Calculated properties

Calculations on LaPdCuLi (No. 160) with RPA@r2SCAN yield an E_form of -0.37 eV/atom. Calculations on orthorhombic tridymite (SiO2) (No. 20) (strained +1.8% in shear between [001] and [100]) with PBEsol (remark: doubtful) yield a harmonic mean of the directional hole effective masses of 2.400 m₀. Calculations on Al2CS (No. 115) with PET-OMat-S (machine-learned potential) (remark: without LO-TO splitting) yield a highest phonon wavenumber at q = 0 (without LO–TO splitting) of 695 cm-1. Calculations on ZnGeF6 (P-31c) with PET-MAD-S 1.6 (machine-learned potential) yield a lowest zone-center optical phonon frequency (negative if imaginary) of 94.94 cm-1. With r2SCAN0, we obtain for TaNb2AsO10 (No. 8) (at a pressure of 8 GPa) a computed direct band gap of 5.323 eV. Calculations on Hf2GaN (R3m) with PBEsol yield a volume of 15.1 A^3/atom. Calculations on Zr2AuNiCu2In2 (No. 115) with PET-OMat-S (machine-learned potential) yield a polycrystalline shear modulus in the Voigt-Reuss-Hill approximation of 44.47 GPa, a modulus of elasticity (Hill average) of 118.9 GPa, a single-crystal elastic constant C11 of 192.9 GPa, a single-crystal elastic constant C12 of 63.06 GPa, a single-crystal elastic constant C13 of 106.3 GPa and a single-crystal elastic constant C33 of 152.8 GPa. Calculations on ordered CdSn2Se2.5Te0.5 (No. 156) with PET-OMAD-S (machine-learned potential) yield a polycrystalline shear modulus in the Voigt-Reuss-Hill approximation of 20.39 GPa, a modulus of elasticity (Hill average) of 54.37 GPa, a single-crystal elastic constant C11 of 81.17 GPa, a single-crystal elastic constant C12 of 40.81 GPa, a single-crystal elastic constant C13 of 43.29 GPa and a single-crystal elastic constant C33 of 71.96 GPa. With HSE12, we obtain for Ba3Cu6SiGe2 (C2/m) a volume of 22.2 A^3/atom. With r2SCAN, we obtain for Ca2FeO3Cl (No. 129) (under biaxial strain of +2% in the (001) plane, other dimensions fixed) an average nearest-neighbor distance ⟨dNN⟩ of 2.195 Å, a shortest O–X distance (X in the first shell) of 1.874 Å and a maximum distance from O to its first-shell neighbors of 1.982 Å. Calculations on V2OH2F2 (No. 15) (strained +2.4% in shear between [010] and [001]) with r2SCAN+rVV10 yield a maximum atom-resolved spin moment of 1.560 Bohr magnetons, an E_strained − E_unstrained of 1.327 meV/atom and a shear stress τ of 1.655 GPa. Calculations on V3Ta5 (P4/mmm) with PBEsol (remark: doubtful: two programs disagree under PBEsol) yield a 589 nm reflectivity of 50.03 %, a 589 nm refractive index of 3.206 and an extinction coefficient at 589 nm of 2.824.